Formula	Symmetry	Method	Remark	Result
magnesium aluminum selenide MgAl2Se4	P-42m	r2SCAN	-	mean electronic relative permittivity 4.936; long-wavelength refractive index (mean over directions) 2.222; birefringence (extraordinary less ordinary index) -0.077
MgScPt	Cmcm	PBEsol	without LO-TO splitting	highest zone-center phonon frequency 386 cm-1